YCuAl (P-62m) by r²SCAN -> formation enthalpy -0.49 eV per atom